{"compound": "trigonal Nb4W3C3N4", "space_group": "#156", "system": "point defect As_N (site 4 of 4), x_As = 25%", "method": "AM05", "DOS near E_F (about ±0.4 eV) [states/eV per atom]": 0.280}
{"compound": "tetragonal La4RhPd (1 0 1)", "space_group": "#124", "system": "7.1-Å-thick slab", "method": "PBEsol", "electron work function [eV]": 2.85}